Simulation summary

Calculations on CsOsO₄ (I4₁/a) with DFT-r2SCAN yield a volume of 21.6 Å3/atom.